One impact of a neutral 15 eV Ar atom on surface obtained by adding 10.2 Cl atoms per nm² to pristine Si(100) with tilted dimers in p(2×2) order (incident along the normal, on a line that passes 1.55 Å from Cl 0.7 Å below the top and 1.81 Å from Cl 1.9 Å below the top, slab at 0 K, at the moment of the greatest force on the projectile) was studied in PBEsol on r2SCAN geometries (remark: not checked against measurements; one trajectory, not a mean), where its potential energy referenced to the undisturbed surface and a distant projectile equals 3.49 eV.